Calculated properties

* alpha-beryllium monoxide, Li_Be, atoms exchanged with reservoirs of the pure elements: HSE06 hybrid DFT (remark: a lower state may be missing; not checked against measurements) midgap formation energy 1.05 eV, most stable charge state with the Fermi level at midgap -1 e, formation energy at the VBM for charge state +1 4.79 eV, formation energy at the VBM for charge state 0 5.03 eV, formation energy at the VBM for charge state -1 5.83 eV
* clean tetragonal SrTiO3(001) with TiO2 as the outermost layer, etch step CF4(g) → CF2 (on 1 O) + 2 F (each on 1 Ti) (CF4 breaking its C-F bond), 1.21 nm^2 surface supercell: HSE06-D3(BJ)//r2SCAN+rVV10 (remark: not checked against measurements) ΔE‡ relative to the adsorbed state 2.36 eV, transition-state energy vs. reactants at infinite separation 2.09 eV, barrier height for the reverse reaction 4.12 eV, highest overall barrier between any state and a later state on the energy profile 2.36 eV
* a free-standing (11-20) film of 10 cation layers cut from wurtzite (P63mc) ZnO, with 1 H2O taken up on each face per 29 Å² cell: LDA on r2SCAN+rVV10 geometries (remark: not checked against measurements) energy above the bulk hexagonal wurtzite phase (P63mc) plus free H2O at 0 K 55.4 meV per cation
* MoOCl4 precursor or reactant on an unpassivated β-Mo2N(001) surface, molecularly adsorbed at 0.69 per nm²: r2SCAN+rVV10 (remark: this method missed its lab check; the surface is metastable, as it has a lower form) E_ads (negative for stable adsorption) -6.73 eV
* amorphous indium gallium zinc oxide with an atomic ratio of In:Ga:Zn = 4:1:1, O atom (bonded to 3 In and 1 Zn; 3.47 Å from the defect) at an O vacancy (charge +2; the missing O was bonded to 3 In and 1 Zn; nearest metals In at 2.4 Å, In at 2.4 Å, In at 2.5 Å, Zn at 2.5 Å and Zn at 3.2 Å): LAK on r2SCAN geometries (remark: such values missed their lab check; a learned potential made the glass) NQCC C_Q for ¹⁷O -1.48 MHz
* formation of W(OH)ClF4 from WOF4 and HCl via gas-phase addition: CCSD(T)//ωB97X-D3(BJ) (remark: not checked against measurements) 298 K reaction enthalpy 21.0 kJ/mol
* one Ta atom replacing one Al atom 1.1 Å under the Al-terminated (110) face of Al3Ti: rev-vdW-DF2 z(Ta) − z(top atoms of clean surface) -1.30 angstrom, off-site displacement of Ta 0.20 angstrom, d_min(Ta–Ti) 2.74 angstrom, d_min(Ta–Al) 2.81 angstrom, Bader effective charge of Ta -0.51 e, maximal displacement magnitude among host atoms 0.12 angstrom
* 6R-CaSi2 in R-3m: RPBE + Boltzmann transport (remark: the same calculation in r2SCAN missed its lab check) phonon-limited electrical resistivity along a at 295 K 29.6 μΩ cm, c-axis phonon-limited resistivity at 295 K 28.9 μΩ cm, direction-averaged phonon-limited resistivity at 295 K 29.4 μΩ cm
* anatase TiO2 with 1 Nd for Ti and 1 Ta for Ti in 8 formula units, lowest arrangement found, stress-free, space group P1: r2SCAN+rVV10 (remark: not checked against measurements) shortest unit-cell edge 3.768 angstrom, intermediate unit-cell length 3.810 angstrom, longest unit-cell edge 10.397 angstrom, volume per f.u. 37.30 Å3, maximum displacement from an ideal lattice site 0.73 angstrom
* the reaction SiHF3* → SiF3* + H* on Rh(211): RPBE//rev-vdW-DF2 (remark: the path may rise further; it probably has a faster way to split; only an estimate, as no saddle converged; the top lies below the separated reactants or products) apparent activation barrier, referenced to the gas-phase reactant 0.10 eV
* the reaction NiO(acac)* → NiO* + acac* on Ni(111), acac: acetylacetonate: harmonic transition-state theory on r2SCAN+rVV10//rev-vdW-DF2 (remark: the same calculation in rev-vdW-DF2 missed its lab check on barriers; the saddle has no imaginary mode on a rigid slab; DFT didn't follow the whole path) log₁₀ of the forward rate constant k_f (s⁻¹) at 200 °C 4.9, log₁₀ of the forward rate constant k_f (s⁻¹) at 300 °C 6.2, log₁₀ of the forward rate constant k_f (s⁻¹) at 400 °C 7.1, log10(k_rev/s⁻¹) at 300 °C, per site at unit coverages 11.3
* Mo-substitutional Si in freestanding ML MoSi2N4: HSE06 hybrid DFT (remark: such sites, shapes and spins missed their lab check) μ_spin, net, at charge -1 1 μB, μ_spin, net, at charge -2 0.0 μB
* Ru in P63/mmc, kink in the close-packed steps (A and B in turn) on the (0001) surface, unreconstructed, from the vicinal (-1 4 -3 25) surface with kinks 9.4 Å apart and terraces 8.3 Å wide, mean of the A and B steps, mean over the Ru atoms with 11 neighbours within 3.15 Å: DFT (PBEsol) displacement Δz from the ideal bulk site along the outward normal of the vicinal surface 0.03 angstrom, average relative bond-length change Δd/d_bulk -0.3 %, centre of gravity of the occupied d states referenced to the Fermi energy -3.17 eV
* free-standing (101) slab of polar orthorhombic (Pca21) ZrO2 with 8 cation layers, biaxially strained by +3%, bare surfaces, polar axis [001]: r2SCAN+rVV10 (remark: not checked against measurements; it may have no barrier to the lower form; only metastable) mean d(M–O_2c) at the P⁺ surface 2.02 angstrom, mean Bader charge of 2-coordinate oxygen at the positively polarised face -1.28 e, mean d(M–O_3c) at the P⁺ surface 2.14 angstrom, mean Bader charge of 3-coordinate oxygen at the positively polarised face -1.33 e
* α-cristobalite SiO2(101) with 4.9 Si-CH3 per nm², surface Si atom (bonded to 3 O, and to C of the adsorbate; 2.2 Å below the adsorbate-free surface's top heavy atom) beside reacted hexafluorobutadiene (turned into C5H3F6 (with CH3 from the slab, on Si)), coverage 0.61 per nm²: r2SCAN+rVV10 (remark: other products may be lower) shortest Si–O bond 1.60 angstrom, maximum Si–O bond length 1.61 angstrom, silicon–carbon bond distance to the adsorbate 1.94 angstrom
* amorphous InGaZnO4, In atom (neighbours O at 2.05, 2.11, 2.22, 2.25, 2.27 and 2.61 Å; nearest metal Zn at 3.04 Å; 2.66 Å from the defect) at interstitial H (charge +1; as a hydroxyl; nearest metals Ga at 2.4 Å, In at 2.5 Å, In at 2.7 Å, In at 2.9 Å and In at 3.0 Å): HSE06 ΔSCF on r2SCAN geometries (remark: not checked against measurements; a learned potential made the glass; without the cell's charged background, about 0.2 eV higher per unit of positive charge) In 3d core-level binding energy shift relative to the In average in the defect-free film 0.25 eV
* hydroxylated (0001) surface of α-Al2O3 with a bridging OH density of 15.3 nm⁻², reaction O-AlMe2* → O-Al(CH2)* + CH4 (hydrogen transfer between ligands; following O-H* + AlMe3 → O-AlMe2* + CH4; the grafted Al is bonded to one O and one OH of the surface), periodic surface cell, 1.37 nm²: transition-state theory on r2SCAN+rVV10 (remark: not checked against measurements; a lower path may exist) decadic logarithm of the kinetic constant for passing over the barrier, k in s⁻¹, at 100 °C -24.5, decadic logarithm of the kinetic constant for passing over the barrier, k in s⁻¹, at 200 °C -16.6, decadic logarithm of the kinetic constant for passing over the barrier, k in s⁻¹, at 300 °C -11.4, decadic logarithm of the kinetic constant for passing over the barrier, k in s⁻¹, at 400 °C -7.8
* amorphous In-Zn-O with In:Zn = 1:3, In atom (bonded to 5 O; 2.90 Å from the defect) at interstitial H (charge -1; as H on metal; nearest metals Zn at 1.7 Å, Zn at 1.7 Å, Zn at 2.9 Å, In at 2.9 Å and Zn at 3.1 Å): HSE06 on r2SCAN geometries (remark: such values missed their lab check, which had only other elements; a learned potential made the glass; usually not the lowest form at this charge) ¹¹⁵In quadrupole coupling C_Q (eQV_zz/h) 321 MHz
* layered hexagonal (held flat) AlN with Zn on 16.7% of the cation sites and Ta on 8.33% of the cation sites, stress-free, one quasi-random Al36Zn8Ta4N48 cell: HSE06 on r2SCAN+rVV10 geometries (remark: not checked against measurements) VBO vs. wurtzite phase, anion-site alignment 0.51 eV, CBM relative to wurtzite CBM (aligned at the anions) -0.42 eV
* surface reaction SiClI* → SiCl* + I* on the Si-terminated PtSi(011) surface (axes b < a < c): rev-vdW-DF2 (remark: this method missed its lab check) forward activation barrier from the adsorbed reactant 0.06 eV
* monoclinic hafnium dioxide in P21/c, No. 14, Si_i, in the lowest-energy configuration along its migration path: r2SCAN meta-GGA (remark: not checked against measurements) lowest eigenvalue of the elastic dipole tensor in charge state +4, with the Fermi level at the VBM (positive for lattice expansion) 0.2 eV, intermediate principal value of the elastic dipole tensor (positive = expansive) for charge state +4, Fermi level at the VBM 10.6 eV, highest elastic dipole principal value for the defect with charge +4, Fermi level at the top of the valence band (expansion positive) 23.5 eV
* β-Si3N4(0001) (NH2: 6.0 nm⁻², NH: 6.0 nm⁻²), band of the N-H stretch of hydrogen-bonded NH bonded to two Si (one mode per cell) at the reacting site after the step N-H* + SiMe3(NMe2) → N-SiMe2(NMe2)* + CH4, supercell cross-section 1.5 nm²: rev-vdW-DF2 (remark: not checked against measurements; the product may have lower forms) out-of-plane IR intensity per cell 49 km/mol
* reaction TaH3(Cp)* → TaH2(Cp)* + H* on Si-terminated TaSi2(10-12): rev-vdW-DF2 (remark: this method puts whole depositions too far uphill; the surface itself rearranges) ΔE_r (each adsorbed species calculated separately) -0.61 eV
* the gas-phase dissociative ionization e⁻ + GeMeBr2 → GeBr2⁺ + CH3 + 2 e⁻: PBE0-D3(BJ)//ωB97X-D3(BJ) (remark: not checked against measurements) thermochemical reaction threshold ΔE(0 K) 10.89 eV
* gas-phase reaction Nb(SiH3)Cl4 → NbCl4 + SiH3: ωB97M-V//PBE0-D3(BJ) (remark: not checked against measurements) bond dissociation enthalpy, ΔH_298 134.5 kJ/mol, Gibbs free energy of reaction at 298 K and 1 bar 87 kJ/mol, Gibbs free energy of reaction at 500 K and 1 bar 55 kJ/mol, Gibbs free energy of reaction at 700 K and 1 bar 24 kJ/mol
* 3C-SiC in F-43m, Cr on Si's site, neutral, 2 unpaired electrons, 1e20 defects/cm³, 300 K, relaxation-time approximation: HSE06 (partly with r2SCAN force constants) + T-matrix and Boltzmann transport (remark: the same calculation in r2SCAN missed its lab check; leaves out scattering by the defect's spin or reorientation; may not be converged in the phonon mesh; from a small supercell, whose images affect the defect strongly) frequency below which phonons carry 50% of the heat 3.3 THz, phonon MFP Λ at κ_cum/κ_L = 50% 1100 nm
* NH3-facilitated splitting of the Si–N linkage of Si(NH2)3-NHSiH3 (a molecular model of silicon nitride) by water in aqueous media, explicit solvation by 3 further H2O, 1 mol dm⁻³ etchant, by an associative mechanism: r2SCAN-D4/SMD//B3LYP-D4 (remark: this method missed its lab check) free energy of the pre-reaction complex with respect to the isolated reactants at 25 °C 11.4 kJ/mol, ΔG(INT) vs. separated reactants (adduct, 25 °C) 49.2 kJ/mol, Gibbs free energy of TS2 (Si–N bond cleavage with H transfer) relative to the separated reactants at 25 °C 50.4 kJ/mol, G(product complex) − G(separated reactants) at 25 °C -45.3 kJ/mol
* two-atom system of uncharged Ge and Hg in free space, lowest-energy state found, with respect to the isolated atoms: scalar-relativistic r2SCAN (remark: not checked against measurements) pair potential V(r) at r = 0.35 Å 8836.3 eV, pair potential V(r) at r = 0.4 Å 6074.7 eV, pair potential V(r) at r = 0.45 Å 4293.8 eV, pair potential V(r) at r = 0.5 Å 3071.2 eV, pair potential V(r) at r = 0.6 Å 1615.0 eV, pair potential V(r) at r = 0.7 Å 910.8 eV
* the reaction Ti(N(CH3)2)3(Cp)* → Ti(CH3NCH2)(N(CH3)2)2(Cp)* + H* on Al-terminated γ-TiAl(110): optB88-vdW//rev-vdW-DF2 (remark: the same calculation in rev-vdW-DF2 missed its lab check) forward activation barrier from the adsorbed reactant 1.11 eV, apparent activation barrier, referenced to the gas-phase reactant -0.08 eV
* B(CH3)3 + Si2H6 → CH3B(CH3)SiH3 + SiH3CH3 (silylation, gas phase): ωB97X-D3(BJ) ΔS_r(T = 298 K, P = 1 bar) 5.9 J/(mol K), zero-point energy correction to the reaction enthalpy 0.4 kJ/mol
* LaAu2 in P6/mmm, No. 191, r²SCAN geometry: r2SCAN meta-GGA (remark: the lattice has imaginary phonons at 295 K in one or more functionals) ⟨v_F⟩ 6.23 ×10⁵ m/s
* the reaction SiHCl* → SiH* + Cl* on Co/Si-terminated CoSi(100): RPBE//rev-vdW-DF2 forward activation barrier from the adsorbed reactant 0.20 eV